Hf2N2Te (space group Immm) / HSE03 / computed lowest direct bandgap: 1.389 eV
lithium niobate-type zinc metagermanate / r²SCAN+D3(BJ) / total-energy difference E − E_R-3: 60.47 meV atom⁻¹